{"formula": "MgNbPt2", "sg": "P4/mmm", "xc": "r²SCAN", "bulk modulus B_0 [GPa]": 177}
{"formula": "Au6Tl4Se5", "sg": "P31m, #157", "xc": "r²SCAN", "crystal density [g/cc]": 9.08, "energy relative to the most stable decomposition products [meV atom⁻¹]": 52, "cohesive energy E_c [eV/atom]": 3.02}
{"formula": "Be2Ni7Er3", "sg": "R-3m, #166", "xc": "r²SCAN", "remark": "4f levels left out", "computed E_g [eV]": 0.00}
{"formula": "MoMn7Li16Te8O48", "sg": "R3, #146", "xc": "r2SCAN+U", "bulk modulus B_0 [GPa]": 152}
{"formula": "Ge4SiS6", "sg": "Cc, #9", "xc": "r2SCAN+rVV10", "hydrogenic acceptor ionization energy E_A [meV]": 118.3, "acceptor Bohr radius [Å]": 4.7, "hydrogenic donor ionization energy E_D [meV]": 99.8, "orbit radius of a donor electron in the hydrogenic model [Å]": 5.5, "effective static dielectric constant seen by a point charge": 13.4}
{"formula": "Sc6SbS5", "sg": "C2/m, #12", "xc": "r²SCAN", "degree of elongation of the equilibrium particle shape": 1, "particle flatness (Wulff model)": 1.006, "Wulff area fraction of the main facet family [%]": 67, "⟨γ⟩_Wulff [J/m^2]": 0.53, "energy of formation of a 5 nm nanocrystal [eV/atom]": -1.799, "sphericity of the equilibrium crystal shape": 0.81}
{"formula": "Ag5Ba(20-21) surface", "sg": "P6/mmm, #191", "xc": "r²SCAN", "surface energy per unit area [J/m^2]": 0.71}
{"formula": "MoV2Ti(110) surface", "sg": "Immm, #71", "xc": "r2SCAN+rVV10", "surface energy per unit area [J/m^2]": 2.85}
{"formula": "thenardite-type Cd2SiO4", "xc": "r2SCAN+rVV10", "computed E_g [eV]": 2.16}
{"formula": "ZrHfO(011) surface", "sg": "P21/c, #14", "xc": "r²SCAN", "remark": "on (011), next to Hf and Zr", "r2SCAN activation energy for dissociation of adsorbed N2 [eV]": 0.20, "adsorption energy ΔE_ads of N2 dissociated into neighboring fragments, calculated with r2SCAN [eV]": -4.86}
{"formula": "ilmenite-type SnMnO3", "case": "ion: Cu, by: interstitial, directions: 1", "xc": "a learned potential (on structures that it relaxed and DFT didn't)", "MLIP migration barrier of interstitial Cu along the lowest-energy path [eV]": 1.006}
{"formula": "B2 ScMg", "sg": "Pm-3m", "case": "(100) surface", "xc": "r²SCAN", "surface energy per unit area [J/m^2]": 1.12}
{"formula": "ZrTi2N4", "sg": "Cmcm", "case": "neutral N vacancy", "xc": "r²SCAN", "net magnetic moment of the vacancy supercell relative to the pristine supercell [μB]": 0.00}
{"formula": "Nd3S2I5", "sg": "Pnma, #62", "xc": "r2SCAN+rVV10", "remark": "4f moments left out", "total magnetic moment per atom [Bohr magnetons per atom]": 0.00}
{"formula": "Sm3SbO3", "sg": "C2/m, #12", "xc": "r²SCAN", "bulk modulus B_0 [GPa]": 101}
{"formula": "Fe2YSi2", "sg": "I4/mmm, #139", "xc": "r²SCAN", "crystal density [g/cc]": 5.47, "energy relative to the most stable decomposition products [meV atom⁻¹]": -33, "cohesive energy E_c [eV/atom]": 5.14, "Fermi-level density of states [per eV per atom]": 0.27}
{"formula": "Au6MgSc5", "sg": "Immm, #71", "xc": "r2SCAN+rVV10", "bulk modulus B_0 [GPa]": 111}
{"formula": "LaOs2As2", "sg": "P4/nmm", "case": "no spin", "xc": "r2SCAN+rVV10", "formation energy from the elements [eV/atom]": -0.51}
{"formula": "Tb3AlC", "sg": "Pm-3m", "xc": "r²SCAN", "formation energy from the elements [eV/atom]": -0.50}
{"formula": "Cd2Si2As3P", "sg": "C2, #5", "xc": "r²SCAN", "formation energy from the elements [eV/atom]": -0.22}
{"formula": "MoYO3", "sg": "Pnma, #62", "case": "double counting: following, kelvin: 600", "xc": "r2SCAN+DMFT at 600 K", "magnetic-ion contribution to the states at the poorer edge of the DMFT gap (0 if there is no gap or a wide band sets it) [%]": 77}
{"formula": "TbLiS2", "sg": "R-3m, #166", "xc": "r²SCAN", "lowest antisite pair formation energy [eV]": 0.66}
{"formula": "Heusler GaZrNi2", "sg": "Fm-3m, #225", "xc": "LDA", "bulk modulus B_0 [GPa]": 184}
{"formula": "A15 SnZr3(210) surface", "xc": "r²SCAN", "surface energy per unit area [J/m^2]": 1.58}